Simulation summary

Crystal; Space group; Functional; Bulk modulus B0 [GPa]
Al3Pt4ScSr2; P-4m2; r2SCAN; 97